Simulation summary

orthorhombic Cu₂BaGeS₄ (I222) was studied in r2SCAN, where its absolute value of eQV_zz/h at the copper nucleus equals 52.1 MHz, its max. NQR freq. (Cu) equals 26.1 MHz, its germanium electric field gradient (Vzz) equals 0.46 ×10²¹ V/m², its EFG asymmetry (Ge) equals 0.27, its absolute value of eQV_zz/h at the germanium nucleus equals 2.18 MHz and its max. NQR freq. (Ge) equals 0.360 MHz.
tetragonal GaAu₂La₂ (P4/mbm) was studied in r2SCAN, where its absolute value of eQV_zz/h at the gallium nucleus equals 8.34 MHz and its max. NQR freq. (Ga) equals 4.17 MHz.
hexagonal Al₃AuRhNiZr₃ (P6̄) was studied in r2SCAN, where its absolute value of eQV_zz/h at the aluminum nucleus equals 2.93 MHz and its max. NQR freq. (Al) equals 0.843 MHz.
Within r2SCAN+rVV10, monoclinic HfRb₂CsBr₈ (P2/m) is found to have an absolute value of eQV_zz/h at the rubidium nucleus of 8.70 MHz, a max. NQR freq. (Rb) of 4.38 MHz, a hafnium electric field gradient (Vzz) of 3.85 ×10²¹ V/m², an EFG asymmetry (Hf) of 1, an absolute value of eQV_zz/h at the hafnium nucleus of 313 MHz and a max. NQR freq. (Hf) of 59.9 MHz.
CaNiTa2N4 (Cmcm) was studied in r2SCAN, where its absolute value of eQV_zz/h at the nickel nucleus equals 8.42 MHz, its max. NQR freq. (Ni) equals 4.65 MHz, its tantalum electric field gradient (Vzz) equals 6.29 ×10²¹ V/m², its EFG asymmetry (Ta) equals 0.98, its absolute value of eQV_zz/h at the tantalum nucleus equals 482 MHz and its max. NQR freq. (Ta) equals 92.6 MHz.
monoclinic HfSrSi₂O₇ (P2₁/c) was studied in r2SCAN, where its absolute value of eQV_zz/h at the hafnium nucleus equals 473 MHz and its max. NQR freq. (Hf) equals 101 MHz.
Within r2SCAN+U, Cu3Ni4ZrO12 (Im-3) is found to have an absolute value of eQV_zz/h at the nickel nucleus of 4.27 MHz, a max. NQR freq. (Ni) of 2.13 MHz, a zirconium electric field gradient (Vzz) of 0.00 ×10²¹ V/m², an oxygen electric field gradient (Vzz) of -9.80 ×10²¹ V/m², an EFG asymmetry (O) of 0.15 and an absolute value of eQV_zz/h at the oxygen nucleus of 6.07 MHz.
tetragonal ZnIr₂Sc (P4/mmm) was studied in r2SCAN, where its absolute value of eQV_zz/h at the zinc nucleus equals 1.24 MHz and its max. NQR freq. (Zn) equals 0.373 MHz.
monoclinic ordered Sr₀.₅Ca₀.₅LaS₂ (P2/m) was studied in r2SCAN+rVV10, where its absolute value of eQV_zz/h at the calcium nucleus equals 0.167 MHz and its max. NQR freq. (Ca) equals 0.036 MHz.
rhombohedral PtSrBaGe (R3m) was studied in r2SCAN+rVV10, where its absolute value of eQV_zz/h at the strontium nucleus equals 7.20 MHz and its max. NQR freq. (Sr) equals 1.20 MHz.
Within r2SCAN, La2MgIr2 (P4/mbm) is found to have an absolute value of eQV_zz/h at the magnesium nucleus of 8.75 MHz and a max. NQR freq. (Mg) of 2.63 MHz.
Within r2SCAN, trigonal LaRb₃Sb₂O₈ (P3̄m1) is found to have an absolute value of eQV_zz/h at the antimony nucleus of 170 MHz and a max. NQR freq. (Sb) of 51.1 MHz.
Within r2SCAN, tetragonal AlGaCoFe (I4̄m2) is found to have an absolute value of eQV_zz/h at the aluminum nucleus of 2.98 MHz and a max. NQR freq. (Al) of 0.895 MHz.
hexagonal lithium zinc antimonide (P6₃mc) was studied in r2SCAN, where its absolute value of eQV_zz/h at the zinc nucleus equals 2.40 MHz, its max. NQR freq. (Zn) equals 0.720 MHz, its antimony electric field gradient (Vzz) equals 2.51 ×10²¹ V/m², its EFG asymmetry (Sb) equals 0.00, its absolute value of eQV_zz/h at the antimony nucleus equals 32.9 MHz and its max. NQR freq. (Sb) equals 9.88 MHz.
orthorhombic Bi₂MgCaNa₂ (Pmc2₁) was studied in r2SCAN+rVV10, where its absolute value of eQV_zz/h at the magnesium nucleus equals 3.99 MHz and its max. NQR freq. (Mg) equals 1.07 MHz.
monoclinic CrLi₄AsO₆ (C2) was studied in r2SCAN+U, where its absolute value of eQV_zz/h at the arsenic nucleus equals 9.24 MHz and its max. NQR freq. (As) equals 4.84 MHz.
trigonal TaCsTeO₆ (P312) was studied in r2SCAN, where its absolute value of eQV_zz/h at the oxygen nucleus equals 5.80 MHz and its max. NQR freq. (O) equals 1.73 MHz.
monoclinic HfCr₂Tl₃Se₆ (C2/m) was studied in r2SCAN, where its absolute value of eQV_zz/h at the hafnium nucleus equals 206 MHz and its max. NQR freq. (Hf) equals 44.0 MHz.
orthorhombic Ca₂GeSe₃ (Immm) was studied in r2SCAN+rVV10, where its absolute value of eQV_zz/h at the germanium nucleus equals 4.50 MHz and its max. NQR freq. (Ge) equals 0.719 MHz.
Ba2Pd2Ge (Fdd2) was studied in r2SCAN, where its absolute value of eQV_zz/h at the palladium nucleus equals 228 MHz, its max. NQR freq. (Pd) equals 63.8 MHz, its germanium electric field gradient (Vzz) equals -3.57 ×10²¹ V/m², its EFG asymmetry (Ge) equals 0.01, its absolute value of eQV_zz/h at the germanium nucleus equals 16.9 MHz and its max. NQR freq. (Ge) equals 2.82 MHz.
Within r2SCAN+rVV10, orthorhombic NH₄MgPO₄·6H₂O (Pmn2₁) is found to have an absolute value of eQV_zz/h at the magnesium nucleus of 3.77 MHz, a max. NQR freq. (Mg) of 1.09 MHz, a phosphorus electric field gradient (Vzz) of 0.25 ×10²¹ V/m² and an EFG asymmetry (P) of 0.19.
hexagonal EuSHBr (P6₃mc) was studied in r2SCAN+rVV10, where its absolute value of eQV_zz/h at the hydrogen nucleus equals 0.155 MHz, its max. NQR freq. (H) equals 0.116 MHz, its sulfur electric field gradient (Vzz) equals 16.3 ×10²¹ V/m², its EFG asymmetry (S) equals 0.00, its absolute value of eQV_zz/h at the sulfur nucleus equals 27.3 MHz and its max. NQR freq. (S) equals 13.6 MHz.
orthorhombic HfLiKO₃ (Cmcm) was studied in r2SCAN, where its absolute value of eQV_zz/h at the lithium nucleus equals 0.132 MHz, its max. NQR freq. (Li) equals 0.069 MHz, its hafnium electric field gradient (Vzz) equals 19.6 ×10²¹ V/m², its EFG asymmetry (Hf) equals 0.86, its absolute value of eQV_zz/h at the hafnium nucleus equals 1599 MHz and its max. NQR freq. (Hf) equals 316 MHz.
Within r2SCAN, trigonal TaSrTeO₆ (P3̄1c) is found to have an absolute value of eQV_zz/h at the oxygen nucleus of 4.81 MHz and a max. NQR freq. (O) of 1.43 MHz.
tetragonal Zn₂PdMn (I4/mmm) was studied in r2SCAN, where its absolute value of eQV_zz/h at the palladium nucleus equals 46.9 MHz, its max. NQR freq. (Pd) equals 13.7 MHz, its zinc electric field gradient (Vzz) equals -2.65 ×10²¹ V/m², its EFG asymmetry (Zn) equals 0.27, its absolute value of eQV_zz/h at the zinc nucleus equals 7.81 MHz and its max. NQR freq. (Zn) equals 2.31 MHz.
trigonal In₆Cs₂Ge₃Te₁₄ (P3̄m1) was studied in r2SCAN+rVV10, where its absolute value of eQV_zz/h at the indium nucleus equals 80.5 MHz and its max. NQR freq. (In) equals 13.4 MHz.
Within r2SCAN, rhombohedral GaCr₃Ta₂ (R3̄m) is found to have an absolute value of eQV_zz/h at the chromium nucleus of 14.5 MHz, a max. NQR freq. (Cr) of 7.37 MHz, a gallium electric field gradient (Vzz) of -5.88 ×10²¹ V/m², an EFG asymmetry (Ga) of 0.00, an absolute value of eQV_zz/h at the gallium nucleus of 24.3 MHz and a max. NQR freq. (Ga) of 12.2 MHz.
Sc2BC2 (I4/mmm) was studied in r2SCAN, where its absolute value of eQV_zz/h at the boron nucleus equals 2.76 MHz, its max. NQR freq. (B) equals 1.38 MHz, its carbon electric field gradient (Vzz) equals -0.80 ×10²¹ V/m² and its EFG asymmetry (C) equals 0.00.
C6H5Cl3KNO5Ru (P-1) was studied in r2SCAN+rVV10, where its absolute value of eQV_zz/h at the ruthenium nucleus equals 36.7 MHz, its max. NQR freq. (Ru) equals 10.8 MHz, its nitrogen electric field gradient (Vzz) equals -2.70 ×10²¹ V/m², its EFG asymmetry (N) equals 0.16, its absolute value of eQV_zz/h at the nitrogen nucleus equals 1.34 MHz and its max. NQR freq. (N) equals 1.06 MHz.
Within r2SCAN, monoclinic Pd₃Sr₂Ge₂ (C2/m) is found to have an absolute value of eQV_zz/h at the germanium nucleus of 27.0 MHz and a max. NQR freq. (Ge) of 4.45 MHz.
Within r2SCAN, orthorhombic InLaSr (Pnma) is found to have an absolute value of eQV_zz/h at the lanthanum nucleus of 16.2 MHz, a max. NQR freq. (La) of 3.44 MHz, an indium electric field gradient (Vzz) of 2.83 ×10²¹ V/m², an EFG asymmetry (In) of 0.16, an absolute value of eQV_zz/h at the indium nucleus of 52.7 MHz and a max. NQR freq. (In) of 8.77 MHz.
Within r2SCAN, tetragonal VHf₄N₄ (I4/m) is found to have an absolute value of eQV_zz/h at the vanadium nucleus of 3.91 MHz, a max. NQR freq. (V) of 0.838 MHz, a nitrogen electric field gradient (Vzz) of 0.81 ×10²¹ V/m², an EFG asymmetry (N) of 0.84, an absolute value of eQV_zz/h at the nitrogen nucleus of 0.402 MHz and a max. NQR freq. (N) of 0.386 MHz.